Calculated properties

Calculations on a substitutional barium impurity at the indium site in InP (charge -1) with r2SCAN (remark: its structure depends on the supercell's size) yield a distance from Ba to P (the 4 nearest P) of 2.97 Å.